Simulation summary

DFT (PBEsol) run on Mg₂TiGeSe₆ [R3, #146] finished: second-order elastic constant C33 = 86.71 GPa, second-order elastic constant C44 = 22.14 GPa, ν_H = 0.361, polycrystalline P-wave velocity = 4.283 km s⁻¹, aggregate shear-wave velocity V_S = 1.997 km s⁻¹, Θ_D (elastic) = 238.3 K
DFT (PBEsol) run on Ti₂MoAlC₂ [P3m1, #156] finished: second-order elastic constant C33 = 323.4 GPa, second-order elastic constant C44 = 149.0 GPa, ν_H = 0.202, polycrystalline P-wave velocity = 8.278 km s⁻¹, aggregate shear-wave velocity V_S = 5.058 km s⁻¹, Θ_D (elastic) = 721.7 K
DFT (PBEsol) run on Hf₂Ta₃N₄ [P-3m1, #164] finished: second-order elastic constant C33 = 470.2 GPa, second-order elastic constant C44 = 127.6 GPa, ν_H = 0.316, polycrystalline P-wave velocity = 5.601 km s⁻¹, aggregate shear-wave velocity V_S = 2.906 km s⁻¹, Θ_D (elastic) = 425.6 K
DFT (PBEsol) run on Mg3AgCu2 [P4/mmm] finished: second-order elastic constant C33 = 92.22 GPa, second-order elastic constant C44 = 65.83 GPa, ħω_p (directional average) = 8.150 eV, ħω_p,ab = 8.216 eV, Drude plasma energy ħω_p along the c axis = 8.018 eV, (ρλ)_avg over directions = 8.954 10⁻¹⁶ Ω m²
DFT (PBEsol) run on Pt₂CdAl [P4/mmm, #123] finished: second-order elastic constant C33 = 227.1 GPa, second-order elastic constant C44 = 60.10 GPa, ħω_p (directional average) = 6.666 eV, ħω_p,ab = 6.004 eV, Drude plasma energy ħω_p along the c axis = 7.822 eV, (ρλ)_avg over directions = 12.61 10⁻¹⁶ Ω m²
DFT (PBEsol) run on HfZr₄WN₆ [P3m1, #156] finished: second-order elastic constant C33 = 517.4 GPa, second-order elastic constant C44 = 127.9 GPa, ν_H = 0.270, polycrystalline P-wave velocity = 7.001 km s⁻¹, aggregate shear-wave velocity V_S = 3.929 km s⁻¹, Θ_D (elastic) = 579.0 K
DFT (PBEsol) run on HfW₂C₃ [P-3m1, #164] finished: second-order elastic constant C33 = 534.1 GPa, second-order elastic constant C44 = 235.0 GPa, ħω_p (directional average) = 5.747 eV, ħω_p,ab = 5.795 eV, Drude plasma energy ħω_p along the c axis = 5.649 eV, (ρλ)_avg over directions = 8.812 10⁻¹⁶ Ω m²
DFT (PBEsol) run on Ti₄CoCu₃ [P4mm, #99] finished: second-order elastic constant C33 = 191.0 GPa, second-order elastic constant C44 = 92.95 GPa, ν_H = 0.321, polycrystalline P-wave velocity = 5.882 km s⁻¹, aggregate shear-wave velocity V_S = 3.022 km s⁻¹, Θ_D (elastic) = 422.6 K